crystal & space group & theory & remark & electron effective mass m* [m_0] \\
\hline
TaV$_{3}$O$_{10}$ & P1, no. 1 & GGA-PBEsol & doubtful & 3.20 \\